Calculated properties

crystal, symmetry, system, method, remark, result
β-Ca2SiO4, P21/c, temperature: 300, DFT-r2SCAN, -, lattice thermal conductivity in its best direction at 300 K by the Boltzmann equation in r2SCAN 3.37 W/(m K); mean lattice thermal conductivity with one isotope of each element at 300 K by the Boltzmann equation in r2SCAN 2.90 W/(m K); share of the heat-carrying phonons' scattering that is by four-phonon collisions at 300 K by the Boltzmann equation in r2SCAN 12.2 %; free path beyond which half of the heat is carried at 300 K by the Boltzmann equation in r2SCAN 12.4 nm; lattice thermal conductivity along a at 300 K by the Boltzmann equation in r2SCAN 2.62 W/(m K); lattice thermal conductivity along b at 300 K by the Boltzmann equation in r2SCAN 3.37 W/(m K)
orthorhombic Ca3Ge2O7, "Cmc2_1, No. 36", -, DFT-r2SCAN, -, lattice thermal conductivity in its best direction at 300 K by the Boltzmann equation in r2SCAN 5.29 W/(m K)
orthorhombic AgSbTe, "Pnma, No. 62", temperature: 300, DFT-r2SCAN, without scattering by electrons, lattice thermal conductivity in its best direction at 300 K by the Boltzmann equation in r2SCAN 1.78 W/(m K); mean lattice thermal conductivity with one isotope of each element at 300 K by the Boltzmann equation in r2SCAN 1.45 W/(m K); lattice thermal conductivity along a at 300 K by the Boltzmann equation in r2SCAN 1.20 W/(m K); lattice thermal conductivity along b at 300 K by the Boltzmann equation in r2SCAN 1.78 W/(m K); lattice thermal conductivity along c at 300 K by the Boltzmann equation in r2SCAN 1.34 W/(m K)
Al2SiTe, I-42d, -, DFT-r2SCAN, -, lattice thermal conductivity in its best direction at 300 K by the Boltzmann equation in r2SCAN 16.08 W/(m K)
tetragonal ZnSb2O6, "P4_2/mnm, No. 136", temperature: 300, DFT-r2SCAN, -, lattice thermal conductivity in its best direction at 300 K by the Boltzmann equation in r2SCAN 20.14 W/(m K); mean lattice thermal conductivity with one isotope of each element at 300 K by the Boltzmann equation in r2SCAN 19.91 W/(m K); share of the heat-carrying phonons' scattering that is by four-phonon collisions at 300 K by the Boltzmann equation in r2SCAN 5.5 %; free path beyond which half of the heat is carried at 300 K by the Boltzmann equation in r2SCAN 68.6 nm; lattice thermal conductivity along a at 300 K by the Boltzmann equation in r2SCAN 19.08 W/(m K); lattice thermal conductivity along b at 300 K by the Boltzmann equation in r2SCAN 19.08 W/(m K)
Cu3Mg2SbO6, R-3c, -, DFT-r2SCAN, -, lattice thermal conductivity in its best direction at 300 K by the Boltzmann equation in r2SCAN 17.67 W/(m K)
orthorhombic Cs2SiAs2, "Ibam, No. 72", -, DFT-r2SCAN, -, lattice thermal conductivity in its best direction at 300 K by the Boltzmann equation in r2SCAN 2.16 W/(m K); share of the lattice thermal conductivity in r2SCAN at 300 K that is left in grains of 50 nm 74.8 %
cubic MnPdCr4S8, "F-43m, No. 216", temperature: 300, DFT-r2SCAN, "without scattering by electrons or spins; metallic, and in good metals electrons carry most of the heat; the lattice part leaves out scattering by electrons, so may be too high", lattice thermal conductivity in its best direction at 300 K by the Boltzmann equation in r2SCAN 3.34 W/(m K); mean lattice thermal conductivity with one isotope of each element at 300 K by the Boltzmann equation in r2SCAN 3.36 W/(m K); lattice thermal conductivity along a at 300 K by the Boltzmann equation in r2SCAN 3.34 W/(m K); lattice thermal conductivity along b at 300 K by the Boltzmann equation in r2SCAN 3.34 W/(m K); lattice thermal conductivity along c at 300 K by the Boltzmann equation in r2SCAN 3.34 W/(m K)
monoclinic Y2Ge2O7, "P2_1/m, No. 11", -, DFT-r2SCAN, -, lattice thermal conductivity in its best direction at 300 K by the Boltzmann equation in r2SCAN 7.82 W/(m K)
CuGa2AsSe2, I-4m2, -, DFT-r2SCAN, -, lattice thermal conductivity in its best direction at 300 K by the Boltzmann equation in r2SCAN 10.72 W/(m K)
tetragonal MgZnPtO4, "P4_122, No. 91", "temperature: 300, grain: 20", DFT-r2SCAN, -, lattice thermal conductivity in its best direction at 300 K by the Boltzmann equation in r2SCAN 33.66 W/(m K); mean lattice thermal conductivity with one isotope of each element at 300 K by the Boltzmann equation in r2SCAN 31.58 W/(m K); share of the heat-carrying phonons' scattering that is by four-phonon collisions at 300 K by the Boltzmann equation in r2SCAN 3.6 %; free path beyond which half of the heat is carried at 300 K by the Boltzmann equation in r2SCAN 268.3 nm; lattice thermal conductivity along a at 300 K by the Boltzmann equation in r2SCAN 29.82 W/(m K); lattice thermal conductivity along b at 300 K by the Boltzmann equation in r2SCAN 29.82 W/(m K)
chalcopyrite ZnSiSb2, -, -, r²SCAN+rVV10, -, lattice thermal conductivity in its best direction at 300 K by the Boltzmann equation in r2SCAN 21.78 W/(m K)
wurtzite-derived Zn3MoN4, -, -, DFT-r2SCAN, -, lattice thermal conductivity in its best direction at 300 K by the Boltzmann equation in r2SCAN 35.11 W/(m K)
triclinic Ga11O15N, "P1, No. 1", -, DFT-r2SCAN, -, lattice thermal conductivity in its best direction at 300 K by the Boltzmann equation in r2SCAN 14.33 W/(m K)
hexagonal ZnIn2S4, P-3m1, -, r²SCAN+rVV10, -, lattice thermal conductivity in its best direction at 300 K by the Boltzmann equation in r2SCAN 5.64 W/(m K)
PbLa2S4, I-42d, -, DFT-r2SCAN, -, lattice thermal conductivity in its best direction at 300 K by the Boltzmann equation in r2SCAN 0.83 W/(m K)
defect chalcopyrite ZnGa2Te4, I-4, -, DFT-r2SCAN, -, lattice thermal conductivity in its best direction at 300 K by the Boltzmann equation in r2SCAN 6.28 W/(m K)
Ca6Sn2NF, Fm-3m, "temperature: 300, grain: 20", DFT-r2SCAN, -, lattice thermal conductivity in its best direction at 300 K by the Boltzmann equation in r2SCAN 3.48 W/(m K); mean lattice thermal conductivity with one isotope of each element at 300 K by the Boltzmann equation in r2SCAN 3.54 W/(m K); share of the heat-carrying phonons' scattering that is by four-phonon collisions at 300 K by the Boltzmann equation in r2SCAN 15.5 %; free path beyond which half of the heat is carried at 300 K by the Boltzmann equation in r2SCAN 18.2 nm; lattice thermal conductivity along a at 300 K by the Boltzmann equation in r2SCAN 3.48 W/(m K); lattice thermal conductivity along b at 300 K by the Boltzmann equation in r2SCAN 3.48 W/(m K)
rhombohedral ScAlCO, "R-3m, No. 166", -, DFT-r2SCAN, -, lattice thermal conductivity in its best direction at 300 K by the Boltzmann equation in r2SCAN 17.59 W/(m K)
monoclinic BaSn3S4, "Pm, No. 6", -, r²SCAN+rVV10, -, lattice thermal conductivity in its best direction at 300 K by the Boltzmann equation in r2SCAN 1.57 W/(m K)
Zn3MnS4, I-42m, temperature: 300, r²SCAN+rVV10, without scattering by spins, lattice thermal conductivity in its best direction at 300 K by the Boltzmann equation in r2SCAN 25.30 W/(m K); mean lattice thermal conductivity with one isotope of each element at 300 K by the Boltzmann equation in r2SCAN 26.83 W/(m K); lattice thermal conductivity along a at 300 K by the Boltzmann equation in r2SCAN 25.30 W/(m K); lattice thermal conductivity along b at 300 K by the Boltzmann equation in r2SCAN 25.30 W/(m K); lattice thermal conductivity along c at 300 K by the Boltzmann equation in r2SCAN 24.38 W/(m K)
Sr2La2MgTi3O12, P1, -, DFT-r2SCAN, -, lattice thermal conductivity in its best direction at 300 K by the Boltzmann equation in r2SCAN 2.59 W/(m K)
tetragonal ZnBeTe2, "I-42d, No. 122", temperature: 300, r²SCAN+rVV10, -, lattice thermal conductivity in its best direction at 300 K by the Boltzmann equation in r2SCAN 17.13 W/(m K); mean lattice thermal conductivity with one isotope of each element at 300 K by the Boltzmann equation in r2SCAN 17.70 W/(m K); share of the heat-carrying phonons' scattering that is by four-phonon collisions at 300 K by the Boltzmann equation in r2SCAN 9.8 %; free path beyond which half of the heat is carried at 300 K by the Boltzmann equation in r2SCAN 203.3 nm; lattice thermal conductivity along a at 300 K by the Boltzmann equation in r2SCAN 17.13 W/(m K); lattice thermal conductivity along b at 300 K by the Boltzmann equation in r2SCAN 17.13 W/(m K)
trigonal SrMg2N2, "P-3m1, No. 164", -, DFT-r2SCAN, -, lattice thermal conductivity in its best direction at 300 K by the Boltzmann equation in r2SCAN 12.08 W/(m K); share of the lattice thermal conductivity in r2SCAN at 300 K that is left in grains of 50 nm 51.9 %